{"formula": "TaNi6Ga", "sg": "P4/mmm", "case": "(111) surface, no spin", "xc": "r2SCAN meta-GGA", "surface formation energy [J/m2]": 2.57}
{"formula": "K3Ta(O2)4", "sg": "I-42m", "xc": "r2SCAN meta-GGA", "net magnetization [Bohr magnetons per atom]": 0.00}
{"formula": "ThHf2N4(130) slab", "sg": "Cmcm", "xc": "r2SCAN meta-GGA", "ionization potential [eV]": 3.39}
{"formula": "BaIn2", "sg": "Imma", "xc": "r2SCAN+rVV10", "net magnetization [Bohr magnetons per atom]": 0.00}
{"formula": "AgAl3As2Se2(001) slab", "sg": "P-4m2", "xc": "band alignment in G0W0 (on r2SCAN's bands)", "IP (G0W0, most stable surface) [eV]": 5.92, "G0W0 electron affinity [eV]": 3.51}
{"formula": "Cs7TlPd4I24", "sg": "I-42m", "xc": "HSEsol", "net magnetization [Bohr magnetons per atom]": 0.00}
{"formula": "orthorhombic ErMnO3", "xc": "r2SCAN+U", "remark": "4f moments left out", "maximum magnetic moment on an individual atom [μB]": 3.34, "magnetisation μ_0M [T]": 0.84, "E(lowest non-FM order) − E(FM) [meV per magnetic atom]": 4}
{"formula": "Ca2Ge7O16", "sg": "P-4b2", "case": "Sb(Ge)", "xc": "the study of a defect (r2SCAN, against HSE06's band edges)", "defect formation energy E_f (E_F at midgap, most favorable chemical potentials) [eV]": 0.31}
{"formula": "Ti2AsTe2", "sg": "R-3m", "xc": "r2SCAN+rVV10", "net magnetization [Bohr magnetons per atom]": 0.00}
{"formula": "Ti4BeN2(023) slab", "sg": "Cmcm", "xc": "r2SCAN meta-GGA", "workfunction [eV]": 3.63}
{"formula": "CsEr2Ag3Te5(001) slab", "sg": "Cmcm", "xc": "r2SCAN+rVV10", "surface formation energy [J/m2]": 0.44}
{"formula": "ZrTi2Co3", "sg": "P-3m1", "xc": "r2SCAN meta-GGA", "mean atomic volume [Å³ per atom]": 14.4}